DFT results

formula  space group  system  functional  remark  EA [eV]
CdSbSe2I  C2/m  (110) surface, 7.9 Å film  HSE06 hybrid DFT  -  4.0
In5N2PAs2  R3m  (11-20) surface, 5.9 Å film  DFT (PBEsol)  -  4.5
ZnPbF6  R-3  (10-10) surface, 7.6 Å film  HSE06 hybrid DFT  -  7.3
B₅P₂AsSb₂  R3m, No. 160  (112̄0)-oriented surface, 6.9 Å film  MS0  -  4.6
Ga₃B₂NP₄  R3m, No. 160  (112̄0)-oriented surface, 6.9 Å film  HISS+SOC  -  4.1
1T-vanadium(II) bromide  -  2D sheet, 4 layers  HISS  not the ground state  2.2
CdZn2Se3  P31m  (10-10) surface, 18.4 Å film  r²SCAN+D3(BJ)-ATM  -  4.0
HfPt4S4Se6  Cm  sheet, 1 layer  optB88-vdW  -  4.7